Computed values

freestanding rutile-type TiO2 (P42/mnm) nanosheet with (100) faces and a thickness of 6 cation layers, 2×2 cell, with 3 × (O replaced by 2 F) on each face per 54 Å² cell / one-shot HSE06 on r²SCAN+rVV10 orbitals and geometries (remark: not checked against measurements; these methods wrongly put other TiO2 phases below rutile) / energy relative to the bulk rutile (P42/mnm) phase and free HF and H2O at 0 K: -118.1 meV per cation